r2SCAN predicts that the Mössbauer signal from 197Au nuclei in Ba₂AuZn₆Al (space group No. 12) has a quadrupole splitting (Au) of 1.38 mm/s, a field gradient Vzz (Au) of 11.8 ×10²¹ V/m² and a field gradient's asymmetry (Au) of 0.81.
r2SCAN+rVV10 predicts that PbFI on PbI2 has an interface dipole of 0.00 eV.
r2SCAN predicts that RhIrAl₄ (space group No. 12) has a field gradient's asymmetry (Rh) of 0.25, a field gradient Vzz (Ir) of -18.6 ×10²¹ V/m², a field gradient's asymmetry (Ir) of 0.32, a quadrupole coupling size (Ir) of 367 MHz and a highest NQR line (Ir) of 187 MHz.
G0W0@r2SCAN gives PrLuSe₃ (space group No. 63) (geometry optimized at the r²SCAN+rVV10 level) (remark: 4f levels left out) a computed least direct gap of 1.89 eV.